Simulation summary

| Crystal | Symmetry | System | Functional | Remark | Surface energy γ [J/m^2] |
|---|---|---|---|---|---|
| Li$_{2}$SnTeO$_{6}$ | No. 34 | (112) surface plane | DFT (r2SCAN) | may be polar | 1.34 |
| Ba$_{2}$PdGa$_{7}$ | No. 115 | (201) surface plane | DFT (r2SCAN) | - | 0.81 |
| YF$_{3}$ (yttrium(III) fluoride) | No. 221 | (100) surface plane | DFT (r2SCAN) | - | 0.65 |
| Ti3Ni4P4 | Pm | (101) surface, no spin | DFT (r2SCAN) | - | 1.83 |